Computed values

We ran r2SCAN+rVV10 on a wurtzite-phase Al₀.₆₇Sc₀.₃₃N (0001) layer between two grounded Si-terminated NiSi₂ (111) contacts (8 cation planes thick, ordered alloy with zigzag chains of the rarer cation, fluorite-type NiSi2 strained to fit the film, abrupt single-domain model, polarized from bottom to top, with one N moved from the film's outermost layer into the electrode at the top interface, one per 83 Å², neutral cell, planes counted from the interface that the polarization points away from) (remark: not checked against measurements) and found that its Fermi-level-referenced band shift from the defect at cation plane 1 is -0.07 eV, its Fermi-level-referenced band shift from the defect at cation plane 2 is -0.12 eV, its Fermi-level-referenced band shift from the defect at cation plane 3 is -0.19 eV, its Fermi-level-referenced band shift from the defect at cation plane 4 is -0.25 eV, its Fermi-level-referenced band shift from the defect at cation plane 5 is -0.33 eV and its Fermi-level-referenced band shift from the defect at cation plane 6 is -0.37 eV.
When F on O's site next to a vacancy of O in monoclinic HfO2 (P21/c) (on the O site with 3 Hf neighbours at a mean 2.08 Å and the O site with 3 Hf neighbours at a mean 2.08 Å, net spin 1 μB at charge +2 and 0 μB at charge +1, in a metastable form at charge +1) is calculated with HISS (remark: the pair isn't bound at some charges; such values missed their lab check), the vertical PL energy, conduction band electron captured by the defect at q = +2 is 0.92 eV and the Franck-Condon photoionization energy for electron release from charge +1 is 3.18 eV.
When an O atom (neighbours Ga at 1.81 Å (which has 3 O), Ga at 1.92 Å (6 O), Ga at 1.94 Å (5 O); 3.24 Å from the defect) at an O vacancy (charge +1; the missing O was bonded to 1 In, 2 Ga and 1 Zn; nearest metals Ga at 1.7 Å, Zn at 2.0 Å, Ga at 2.3 Å, In at 2.4 Å and Ga at 3.5 Å) in amorphous In-Ga-Zn oxide (In:Ga:Zn = 1:4:1) is calculated with DFT (r2SCAN) (remark: not checked against measurements; a learned potential made the glass; this form is never the stable one in HSE06), the ¹⁷O a_iso is -27.0 MHz, the ¹⁷O HFC tensor principal value of least magnitude is -17.5 MHz, the ¹⁷O hyperfine tensor eigenvalue of second-largest magnitude is -17.8 MHz and the principal ¹⁷O hyperfine coupling constant of largest magnitude is -45.7 MHz.
We ran ωB97M-V/SMD//B3LYP-D4 on the aqueous cleavage of the Ta-O bond of TaO(OH)2-OTaO(OH)2 (a cluster model of Ta2O5) by HBr (3 further explicit waters, etchant at 1 mol/L, its parts already together, a path on which the metal first binds the new group) (remark: this method missed its lab check; includes the metal's uptake of water; the metal may hold too few waters; forms with a further bridge, which can be much lower, were left out) and found that its relative electronic energy of the pre-reactive complex (separated reactants set to zero) is -158.5 kJ/mol, its electronic energy change from the separated reactants to the first transition state (forming the Ta-Br bond) is -119.2 kJ/mol, its Eel(intermediate) − Eel(separated reactants) with the bond intact and a new non-H2O ligand on the metal is -149.3 kJ/mol, its electronic energy of the second transition state (Ta–O bond breaking) with respect to the isolated reactants is -107.3 kJ/mol and its E_elec(PC) rel. to isolated reactants is -118.7 kJ/mol.
When interstitial Cu in amorphous Al₂SiO₅ (Fermi level at the middle of the band gap) is calculated with HSE06 on r2SCAN geometries (remark: not checked against measurements; a learned potential made the glass), the charge state with the lowest formation energy is 1 e.
We ran ωB97X-D3(BJ) on gaseous CoBr3⁺ (quartet, rearranged, cation of: cobalt tribromide) and found that its smallest Co–Br separation is 2.171 angstrom.
When extra H atom at an interstitial site near the amorphous HfO₂/amorphous In₂O₃ interface (1.7 Å from interface 2 in a-In₂O₃, bonded to 1 O for q = +1 and to 2 In for q = -1) is calculated with hybrid DFT (HSE06) (remark: one site in one model; shallow levels aren't counted), the stable charge state q for any EF in the a-In₂O₃ gap is 1 e.
When interstitial Bi in amorphous Ta₃₆Si₁₄N₅₀ (starting positions at the largest voids, after relaxation, mean over sites) is calculated with PBEsol on r2SCAN geometries (remark: the same calculation in r2SCAN missed its lab check; a learned potential made the glass; some hops end in hardly any well; the glass settled further at some sites; other atoms move most in some hops; single hops understate the barrier to diffusion), the Em of the easiest single hop is 2.11 eV and the saddle-point energy of the lowest-barrier hop relative to bulk Bi is 3.80 eV.
We ran r2SCAN with spin–orbit coupling + Boltzmann transport on D022 Ga₃Hf (I4/mmm, #139) (remark: the same calculation in r2SCAN missed its lab check) and found that its electron-phonon resistivity at 673 K along [100] is 26.4 μΩ cm, its electrical resistivity due to phonon scattering at 673 K, current along c is 29.4 μΩ cm and its orientationally averaged phonon-limited resistivity at 673 K is 27.3 μΩ cm.
We ran r2SCAN-D4//PBE0-D3(BJ) on the gas-phase reaction [CaMe2]2 → 2 CaMe2 (remark: not checked against measurements) and found that its enthalpy of dissociation at 298 K is 225.5 kJ/mol.
When In-doped rocksalt Al₀.₇₅Sc₀.₂₅N with 8.33% of the cation sites substituted (cell and ions relaxed to zero stress, single Al₃₂Sc₁₂In₄N₄₈ SQS cell) is calculated with r2SCAN+rVV10 (remark: this method missed its lab check), the total energy difference with respect to the wurtzite phase is 214.6 meV per formula unit.
We ran LAK on r2SCAN geometries on a Ga atom (neighbours O at 1.88, 1.89, 1.95, 1.99 and 2.09 Å; nearest metal Zn at 3.08 Å; 2.48 Å from the defect) at interstitial H (charge +1; as a hydroxyl; nearest metals Ga at 2.4 Å, Ga at 2.5 Å, Zn at 2.7 Å, Ga at 3.0 Å and Ga at 3.1 Å) in amorphous InGaZnO4 (remark: such values missed their lab check; a learned potential made the glass) and found that its ⁷¹Ga C_Q is -17.9 MHz and its asymmetry parameter η of the electric field gradient tensor is 0.57.
We ran DFT (PBEsol) on titanium nitride (Fm-3m, #225) (pulled along [100] under a steady isostatic pressure of 4 GPa, otherwise free to deform, stress and strain zeroed after pressurization) (remark: past the first instability in r2SCAN) and found that its tensile Cauchy stress σ at a strain of 10% is 36.2 GPa, its tensile Cauchy stress σ at a strain of 12.5% is 38.4 GPa, its tensile Cauchy stress σ at a strain of 15% is 38.8 GPa, its tensile Cauchy stress σ at a strain of 17.5% is 38.1 GPa and its tensile Cauchy stress σ at a strain of 20% is 36.8 GPa.
When H interstitial in amorphous In₂O₃ (+1 charge, hydroxyl H on an O linked to In at 2.11, 2.20, 2.33 Å, next O at 2.34 Å from H) is calculated with DFT (r2SCAN) (remark: a learned potential made the glass; this method's wavenumbers just missed their lab check), the harmonic vibrational frequency of the O-H stretch is 3618 cm-1, the O-H bond length is 0.974 angstrom and the net Bader charge of H is 0.61 e.
We ran B3LYP-D4/C-PCM with no outer waters on aqueous [As(HO2)3(OH)3]⁻ (octahedral, singlet, ligand bound by 3 O, protonated at O ×3; ligand, in any protonation state: peroxide) and found that its shortest As–O bond distance to the ligand is 1.905 angstrom, its longest bond length from As to the ligand's O is 1.930 Å, its minimum As–OH bond distance is 1.819 angstrom and its largest As–O(hydroxido) bond distance is 1.828 angstrom.
When lone tantalum adatom on suspended monolayer 1H-WS₂ with one oxygen dopant replacing an S atom of the upper face is calculated with HSE06+rVV10 on r2SCAN+rVV10 geometries (remark: the same calculation in r2SCAN+rVV10 missed its lab check; a lower state that displaces an atom of the sheet isn't counted), the E_ads at the most favorable site, referenced to the isolated atom, positive for binding is 3.51 eV and the most favourable site energy, adatom on the perfect sheet taken as zero is -1.35 eV.